Within hybrid DFT (HSE06), the (1 0 0) facet of SrZnO2 (strontium zincate) (Pna21) (9.4 Å thick film) (remark: doubtful: it includes the strain energy of another functional's geometry) is found to have a surface energy of 0.7 J/m².